First-principles data

Formula, System, Theory, Remark, Result
CHOH* on dmpd-precovered Ru(10-15) (1.2 dmpd/nm²), "1.69 nm² cell, dmpd: 2,4-dimethylpentadienyl", r²SCAN+rVV10//rev-vdW-DF2, the same calculation in rev-vdW-DF2 missed its lab check on clean surfaces, "formation energy (against CH4(g), H2O(g) and H2(g)) 0.84 eV"
Al(N(CH3)2)/RuAl(110) (Al/Ru-terminated), -, r²SCAN+rVV10//rev-vdW-DF2, the same calculation in rev-vdW-DF2 missed its lab check; the slab's lower magnetic state isn't used, "formation energy (against Al(s), CH4(g), NH3(g) and H2(g)) 0.16 eV"
cyclo[CCCH2CHCCCHCH](ads) on Ir(100), -, optB88-vdW//rev-vdW-DF2, the same calculation in rev-vdW-DF2 missed its lab check, formation energy (against CH4(g) and H2(g)) 7.67 eV